Computed values

one H2S molecule on free-standing monolayer h-BN with a triangular nine-atom hole (six B and three N) whose 9 rim atoms each carry one H (TS geometry for crossing the membrane) was studied in r2SCAN+rVV10, where its harmonic wavenumber of the guest with the sheet held still (highest mode) equals 2684 cm-1, its harmonic wavenumber of the guest with the sheet held still (2nd highest mode) equals 2680 cm-1, its harmonic wavenumber of the guest with the sheet held still (3rd highest mode) equals 1189 cm-1, its harmonic wavenumber of the guest with the sheet held still (4th highest mode) equals 348 cm-1, its harmonic wavenumber of the guest with the sheet held still (5th highest mode) equals 305 cm-1 and its harmonic wavenumber of the guest with the sheet held still (6th highest mode) equals 151 cm-1.
a single CH₄ molecule on freestanding graphene with a pore formed by removing one six-carbon ring and substituting N for the 6 edge atoms (TS geometry for crossing the membrane) was studied in r2SCAN+rVV10 (remark: the molecule can also react with the sheet), where its harmonic wavenumber of the guest with the sheet held still (7th highest mode) equals 1319 cm-1, its harmonic wavenumber of the guest with the sheet held still (8th highest mode) equals 1300 cm-1, its harmonic wavenumber of the guest with the sheet held still (9th highest mode) equals 1289 cm-1, its harmonic wavenumber of the guest with the sheet held still (10th highest mode) equals 421 cm-1, its harmonic wavenumber of the guest with the sheet held still (11th highest mode) equals 402 cm-1 and its harmonic wavenumber of the guest with the sheet held still (12th highest mode) equals 216 cm-1.